HSE06 on r2SCAN geometries gives an In atom (bonded to 4 O and 1 H; to 5 O without the defect; 1.88 Å from the defect) at interstitial H (charge -1; as H on metal; nearest metals Ga at 1.8 Å, In at 1.9 Å, Zn at 3.0 Å, In at 3.4 Å and In at 3.4 Å) in amorphous In-Ga-Zn oxide (In:Ga:Zn = 3:1:1) (remark: such values missed their lab check, which had only other elements; a learned potential made the glass; usually not the lowest form at this charge; the sign means little, as η is near 1) a ¹¹⁵In quadrupolar coupling constant C_Q of -222 MHz.
HSE06 gives a defect pair of aluminum-site calcium and oxygen-site chlorine in α-Al₂O₃ (R3̄c) (charge +2, spin 1, about C1 symmetry, nucleus: O with 3 Al at 1.88 to 1.95 Å, 1 O at 2.13 Å and 1 Ca at 2.18 Å, 5.85 Å from the atom with the most spin) a ¹⁷O hyperfine coupling (A_xx + A_yy + A_zz)/3 of -33.5 MHz, a ¹⁷O anisotropic HFCC A_aniso (A∥ = A_iso + 2A_aniso) of -37.1 MHz, an oxygen-17 quadrupole coupling constant (QCC) of -7.16 MHz, an electric field gradient asymmetry parameter of 0.32, a net spin within the atom's Voronoi cell of 0.446 electrons and a s-orbital spin population in the atom's PAW sphere of 0.011 electrons.
PBEsol predicts that the band of the Zn-O stretch of O bonded to Mo and Zn (mixed with the Zn-O stretch of O bonded to Mo and three Zn; one mode per cell) at the reacting site after the step MoO2Cl2 → MoO2Cl* + Cl* on bare wurtzite ZnO(101̄0) (in-plane cell area of 1.3 nm²) (remark: not checked against measurements; the product may have lower forms) has an IR intensity per cell with the field normal to the surface of 16 km/mol.
r2SCAN on r2SCAN+rVV10 geometries gives a C atom (bonded to N and 2 C; C-N 1.35 Å, C-C 1.40 to 1.41 Å) of intact adsorbed benzotriazole on OH-terminated anatase TiO₂(001) (4.7 terminal OH nm⁻²) (θ = 0.78 nm⁻²) (remark: the real surface's full reconstruction is left out) a net Bader charge of the carbon atom in the ground state of 0.33 e, a Bader charge of C with the core hole (hole charge included) of -0.77 e and an adsorbate Bader electron gain in the core-hole state (overstates charge transfer) of 0.11.
HSE06 on r2SCAN geometries gives a Ga atom (bonded to 4 O; to 5 O without the defect; 2.10 Å from the defect) at an O vacancy (charge +2; the missing O was bonded to 2 In and 2 Ga; nearest metals Ga at 2.1 Å, In at 2.3 Å, Ga at 2.4 Å, In at 2.7 Å and Ga at 3.3 Å) in non-crystalline In–Ga–Zn oxide with [In]:[Ga]:[Zn] = 2:3:1 (remark: such values missed their lab check; a learned potential made the glass; the sign means little, as η is near 1) a ⁷¹Ga quadrupole coupling constant (C_Q) of 18.0 MHz.
harmonic transition-state theory on optB88-vdW//rev-vdW-DF2 gives dissociation of adsorbed SiH₂Cl₂ into SiHCl₂* and H* on Si-terminated TaSi₂(101̄2) bearing 7.9 CH₃O per nm² (in-plane cell area 1.53 nm²) (remark: the same calculation in rev-vdW-DF2 missed its lab check on clean surfaces' barriers; the layer has a lower arrangement that the search missed; the surface itself rearranges; counts from the reactant's rearranged layer; the top may be too high, as its layer is in a higher form than the reactant's; the search may have missed a lower arrangement of the layer; may include a further rebuilding of the surface; the barrier may be too low, as DFT didn't follow the whole path) a log10 of the reactive sticking coefficient at 300 °C, neglecting site blocking by the layer of -7.0.
r²SCAN predicts that an O atom (bonded to 3 In and 1 Zn; 3.74 Å from the defect) at an O vacancy (charge 0; the missing O was bonded to 4 In; nearest metals In at 1.7 Å, In at 2.4 Å, In at 2.5 Å, In at 2.8 Å and Zn at 3.7 Å) in amorphous In-Zn oxide (In:Zn = 2:1) (remark: not checked against measurements; a learned potential made the glass; includes a lasting rearrangement of the glass; with the core hole its sign may differ) has an initial-state ΔBE(O 1s) vs. the O mean in the defect-free film of 0.24 eV and an initial-state chemical shift of the O 1s XPS binding energy from the same atom's defect-free value of 0.12 eV.
PBEsol gives CZr (Fm3̄m) (under uniaxial tension along [110], all other stress components relaxed) (remark: not checked against measurements; in r2SCAN an instability sets in before the peak) an engineering strain corresponding to the ideal tensile strength of 30 %.
dielectric-dependent range-separated hybrid r2SCAN gives CO on S's site in free-standing monolayer 1T-HfS2 (remark: one charge is never the lowest in HSE06 (negative U); such values missed their lab check) a double donor level (+2/+1) above E_v of 1.69 eV, a double donor level (+2/+1) below E_c of 1.36 eV and an ε(+2/+1) vs. vacuum of -5.80 eV.
optB86b-vdW on r2SCAN geometries gives Cr on Si's site in CoSi2 (Fm-3m) (remark: not checked against measurements) a solution energy of Cr relative to bulk Cr and bulk Si of 0.63 eV.
r2SCAN+rVV10 predicts that MoO₂Cl₂ adsorbed on clean zinc-blende ZnS(110) (not dissociated, surface concentration 0.82E14 cm-2) (remark: this method missed its lab check) has an electronic adsorption energy ΔE_ads, exothermic negative of -1.20 eV.
optB88-vdW//rev-vdW-DF2 predicts that the surface reaction Al(CH₃CH(CH₂)CH₃)2(ads) + RuF₅(ads) → Al(CH₃CH(CH₂)CH₃)2F(ads) + RuF₄(ads) on Al-terminated RuAl(100) (remark: the same calculation in rev-vdW-DF2 missed its lab check; a lower minimum lies just before the saddle; only an estimate, as no saddle converged) has an E_TS − E_IS, with the reactants adsorbed separately as the initial state of 0.16 eV.
transition-state theory on RPBE//r2SCAN+rVV10 predicts that the reaction C2H5* + H* → C2H6(g) (recombinative desorption) at two bonded surface atoms (In-C2H5 and N-H) on otherwise bare InN(101̄0) (A = 1.61 nm² per surface cell) (remark: r2SCAN+rVV10 missed its lab check on barriers) has a log₁₀ of the first-order rate constant for barrier crossing at 400 °C, in s⁻¹ of -3.2, a log₁₀ of the first-order rate constant for barrier crossing at 550 °C, in s⁻¹ of -0.2 and a log₁₀ of the first-order rate constant for barrier crossing at 700 °C, in s⁻¹ of 1.9.
HSE06-D3(BJ)//r2SCAN+rVV10 predicts that the reaction Cu(Me2amd)2* → Cu vacancy + Cu(Me2amd)2(g) (Me2amd = N,N'-dimethylacetamidinate) at a top Cu atom (originally bonded to 4 Cl) on (001) surface of CuCl₂ (surface area of 1.67 nm² per cell) (remark: not checked against measurements; a lower magnetic state may exist; a state is an ion pair, not a neutral adsorbed molecule; a state may be metastable; an electron also moves, which the equation doesn't show; its electronic state is in doubt) has a desorption energy (E_des) of the etch product of 1.70 eV.
r2SCAN+rVV10 gives cubic rocksalt (B1) AlN with strontium and silicon substituting 8.33% and 8.33% of the cations, respectively (zero pressure, one Al₄₀Sr₄Si₄N₄₈ SQS) (remark: not checked against measurements) an a-axis lattice parameter of 4.183 Å.
optB86b-vdW on r2SCAN geometries predicts that Be migration by the vacancy mechanism in Ti3SiC2 (P63/mmc) (on Si's site, paired with a vacancy of Si) (remark: not checked against measurements; activation energies built on it missed their lab check) has an in-plane migration barrier, (001) plane of 0.81 eV and an E_saddle,max (solute hops) − E_min (solute–vacancy pair) of 0.71 eV.
LDA predicts that a bilayer of H-WSTe (S-W-Te from the bottom) in AbA BaB stacking (site letters run upward through the stack, cations lowercase and anions uppercase) (remark: not checked against measurements; rough, as the gap is nearly or fully closed) has a valence band edge E_v relative to the vacuum above the top surface of -3.437 eV and an energy of the conduction band bottom with the top-side vacuum level set to zero of -3.295 eV.
binary-encounter-Bethe (BEB) theory on G0W0 levels//ωB97X-D3(BJ) predicts that gaseous Hf(NH2)(NMe2)2 (name: amidobis(dimethylamido)hafnium) (remark: not checked against measurements) has a σ_max (total electron-impact ionization) of 26.4 Å² and an electron energy at the peak of the ionisation cross section of 70 eV.
r2SCAN+rVV10 with HSE06 band edges gives aluminum-site nickel in Al₂AsSb (P4̄m2) (ordered phase of the alloy) (remark: spin-orbit coupling matters here, and is left out; less sure for a partly filled d or f shell; this method missed its lab check) a donor level (+1/0) above E_v of 0.15 eV, a donor level (+1/0) below E_c of 1.18 eV, an acceptor level (0/−1) above E_v of 0.56 eV and an acceptor level (0/−1) below E_c of 0.78 eV.
r2SCAN ΔSCF on r2SCAN+rVV10 geometries predicts that a C atom (bonded to H and 2 C; one of 3 alike) of intact adsorbed pyridine on F/AlN(0001) at θ = 0.75 F per surface Al (θ = 1.00 nm⁻²) (remark: its lab check passed, but had no case like this; the slab has an unscreened polarization field; the slab's own field lowers the top's lines by roughly 0.55 eV against the substrate's; a bond of the surface opens) has a BE(C 1s) relative to E_vac of the surface prior to adsorption (single-line experimental calibration) of 290.77 eV.
ωB97M-V//ωB97X-D3(BJ) predicts that the protolytic elimination of HCl from SiCl₄ + CH₃C(O)OH to form SiCl₃OC(CH₃)(O) in the gas phase has a H(products) − H(reactants) at 298 K of -3.1 kJ mol⁻¹, a ΔG_r at 1 bar and 100 °C of 1.6 kJ mol⁻¹, a ΔG_r at 1 bar and 200 °C of 3.2 kJ mol⁻¹, a ΔG_r at 1 bar and 300 °C of 4.8 kJ mol⁻¹ and a ΔG_r at 1 bar and 400 °C of 6.3 kJ mol⁻¹.
r²SCAN predicts that an O atom (bonded to 2 Ga and 1 Zn; 2.98 Å from the defect) at interstitial H (charge -1; as a hydroxyl; nearest metals Ga at 2.4 Å, Ga at 2.5 Å, Ga at 2.6 Å, Ga at 3.1 Å and Ga at 3.2 Å) in amorphous gallium zinc oxide with an atomic Ga:Zn ratio of 5:1 (remark: not checked against measurements; a learned potential made the glass; metals trap two of the electrons; includes a lasting rearrangement of the glass; without the cell's charged background, about 0.2 eV higher per unit of positive charge; with the core hole its sign may differ) has an initial-state ΔBE(O 1s) vs. the O mean in the defect-free film of -0.20 eV and an initial-state chemical shift of the O 1s XPS binding energy from the same atom's defect-free value of -0.09 eV.
harmonic transition-state theory on RPBE//rev-vdW-DF2 gives SiCl₂I₂(a) → SiClI₂(a) + Cl(a) on Ti₅Si₃(0001)-Si/Ti (remark: the program warned about an electronic state; it probably has a faster way to split; only an estimate, as no saddle converged; a reactant or product has no intact minimum) a log10(k_rev/s⁻¹) at 300 °C, per site at unit coverages of -6.3.
r2SCAN+rVV10//rev-vdW-DF2 predicts that the reaction Ti(CH3CH(CH3)O)4* → Ti(CH3CH(CH3)O)3(CH3C(CH3)O)* + H* on Si-terminated C54-TiSi2(111) precovered with 13.2 H per nm² (1.82 nm² cell) (remark: the same calculation in rev-vdW-DF2 missed its lab check on clean surfaces' barriers; the surface itself rearranges; the layer has a lower arrangement that the search missed; the layer rearranges into a higher form than its reference, and a lower one may exist; the search may have missed a lower arrangement of the layer; may include a further rebuilding of the surface) has an activation energy from the adsorbed reactant of 1.84 eV.
PBEsol gives the band of the in-plane vibration of H bonded to three Mo (the lower in wavenumber of 2 such; one mode per cell) at the reacting site after the step SiHMe3 → SiMe3* + H* on adsorbate-free Mo(110) (in-plane cell area of 1.1 nm²) (remark: not checked against measurements; the product may have lower forms) an IR intensity per cell with the field normal to the surface of 0.1 km/mol.
RPBE on r2SCAN geometries gives Ru migration by the vacancy mechanism in ScAl (Pm-3m) (starting from Ru on Sc's site and a vacancy of Sc, whose lowest pair has Ru moved to Al's site, rich limits set by the pure elements or spontaneous vacancies, ignoring other compounds) (remark: the same calculation in r2SCAN missed its lab check; the whole cell distorts, so it may depend on the cell's size; may not be converged with the cell's size; an upper bound; diffusion in real samples may be far faster) a diffusion activation energy at the equilibrium vacancy concentration under Sc-rich conditions of 2.14 eV and a diffusion activation energy at the equilibrium vacancy concentration under Al-rich conditions of 1.28 eV.
r2SCAN on r2SCAN+rVV10 geometries predicts that a surface O atom (bonded to H and 2 Zr; 0.1 Å above the adsorbate-free surface's top heavy atom) beside reacted EtCOOH (split into C3H5O2 (on Zr) and H (on O)) on clean m-ZrO₂(1̄11) (θ = 0.75 nm⁻²) (remark: other products may be lower) has a net Bader charge of the oxygen atom in the ground state of -1.32 e and a Bader charge of O with the core hole (hole charge included) of -0.80 e.
HSE06-D3(BJ)//r2SCAN+rVV10 with a ωB97M-V cluster correction gives the etch step (*O)3SiF + HCl(g) + NH3(g) → (*O)2SiClF + *OH + NH3(g) (HCl breaking the Si-O back bond, with NH3 as the proton's relay) on α-cristobalite SiO₂(101) slab terminated by 4.9 single Si–OH groups per nm² of surface (simulation cell of 1.63 nm²) (remark: r2SCAN+rVV10 missed its lab check on barriers; a better way to the gas may need less; a higher saddle may lie on the way; a proton is already shared or passed in the adsorbed state; the saddle covers only a later part of the step) an effective barrier (largest energy rise from an earlier to a later state along the pathway, including desorption) of 2.65 eV.
HSE06 gives Hg on In's site in bixbyite In2O3 (Ia-3) (charge 0, spin 1/2, on the In site with 6 O at a mean 2.19 Å, about C2 symmetry, nucleus: In with 6 O at 2.12 to 2.23 Å, 2.23 Å from the atom with the most spin, mean of 2 alike) (remark: the isotropic part lacks core polarization) a smallest-magnitude principal component of the indium-115 hyperfine interaction of -61.3 MHz, a ¹¹⁵In A-tensor principal component (middle in magnitude) of -61.8 MHz and a largest-magnitude principal value of the ¹¹⁵In hyperfine tensor of -63.4 MHz.
r2SCAN on r2SCAN+rVV10 geometries predicts that a C atom (in C5HF6O2; bonded to H and 2 C) of reacted hexafluoroacetylacetone (enol) (split into C5HF6O2 (on Mg) and H (on O)) on bare MgO(100) (coverage 0.71 per nm²) (remark: other products may be lower) has a net Bader charge of the carbon atom in the ground state of -0.06 e.
r²SCAN predicts that an O atom (bonded to 1 In and 2 Ga; 3.91 Å from the defect) at interstitial H (charge +1; as a hydroxyl; nearest metals Ga at 2.5 Å, Ga at 2.6 Å, Ga at 2.8 Å, Ga at 2.9 Å and In at 3.1 Å) in amorphous indium gallium oxide with an atomic In:Ga ratio of 1:2 (remark: such values missed their lab check; a learned potential made the glass; includes a lasting rearrangement of the glass) has a ¹⁷O quadrupole coupling C_Q (eQV_zz/h) of 5.26 MHz and a quadrupolar asymmetry parameter η_Q of 0.41.
r²SCAN gives a Ga atom (bonded to 5 O; 3.39 Å from the defect) at an O vacancy (charge 0; the missing O was bonded to 1 In and 2 Ga; nearest metals Ga at 1.5 Å, In at 1.9 Å, Ga at 2.2 Å, Ga at 3.4 Å and Ga at 3.5 Å) in non-crystalline In–Ga–Zn oxide with [In]:[Ga]:[Zn] = 3:2:1 (remark: such values missed their lab check; a learned potential made the glass; the sign means little, as η is near 1) a ⁷¹Ga quadrupole coupling constant (C_Q) of 17.0 MHz and a quadrupolar asymmetry parameter η_Q of 0.98.